Calculated properties

At the DFT-r2SCAN level, strontium copper oxide (Sr<sub>3</sub>Cu<sub>2</sub>O<sub>5</sub>) (Immm) shows a formation energy from the elements of -2.16 eV per atom.

At the DFT-PBEsol level, KCrPO<sub>4</sub> (C2/c) shows a formation energy from the elements of -2.05 eV per atom.

At the DFT-r2SCAN level, ZnS<sub>2</sub>O<sub>7</sub> (zinc disulfate) (P-1) shows a formation energy from the elements of -1.44 eV per atom.

According to DFT-r2SCAN, lithium manganese oxide (Li<sub>3</sub>Mn<sub>4</sub>O<sub>8</sub>) (C2/m) has a formation energy from the elements of -2.15 eV per atom.